First-principles data

* CH3CH2OH* → CH2CH2OH* + H* on Mo(110) precovered with 2.9 (CH3)3CN/nm², periodic surface cell of 1.75 square nanometres: RPBE//rev-vdW-DF2 (remark: not checked against measurements) reaction energy (each species adsorbed separately) 0.35 eV
* α-cristobalite SiO2(101) surface with a single-silanol density of 4.9 nm⁻², reaction O-MoCl4* + H2O2 → O-MoCl3(OOH)* + HCl (co-reactant's ligand exchange; following O-H* + MoCl5 → O-MoCl4* + HCl; the grafted Mo is bonded to one O of the surface), 1.63 nm² simulation cell: rev-vdW-DF2//r²SCAN+rVV10 (remark: not checked against measurements; other bonds change too) reaction energy (from the separated reactants to the separated products) -0.06 eV, reaction energy (from the separated reactants to the adsorbed products, before desorption) -0.49 eV, desorption energy of the gaseous product 0.43 eV
* reaction Al(iPr-amd)(CH3)* → Al(iPr-amd)* + CH3* on Al-terminated Ni2Al3(10-11), iPr-amd: N,N'-diisopropylacetamidinate: optB88-vdW//rev-vdW-DF2 (remark: this method puts whole depositions too far uphill) reaction energy (each species adsorbed separately) 0.37 eV
* surface step SiH2CH3* → CH3* + SiH2* on molybdenum/silicon-terminated tetragonal MoSi2(110): RPBE//rev-vdW-DF2 (remark: not checked against measurements) reaction energy (each species adsorbed separately) 0.42 eV
* bond scission of adsorbed CCCH2CH2C(O)O that gives CCCH2CHC(O)O* and H* on iridium (100): optB88-vdW//rev-vdW-DF2 (remark: not checked against measurements) reaction energy (each species adsorbed separately) 0.11 eV
* CH3OH* → CH3O* + H* on Ru(0001) at a DMPD precoverage of 1.3 nm⁻², 1.59 nm² cell, dmpd: 2,4-dimethylpentadienyl: rev-vdW-DF2 (remark: not checked against measurements) reaction energy (each species adsorbed separately) -0.62 eV
* cleavage of hydrogen from surface-bound C2H6, with C2H5 and H both staying adsorbed, on NiAl(100) terminated by aluminum: optB88-vdW//rev-vdW-DF2 (remark: not checked against measurements) reaction energy (each species adsorbed separately) -0.69 eV
* cleavage of CH3* into CH2* and H* on the Al/Cu-terminated (101) surface of θ-phase CuAl2: r²SCAN+rVV10//rev-vdW-DF2 (remark: not checked against measurements) reaction energy (each species adsorbed separately) 0.50 eV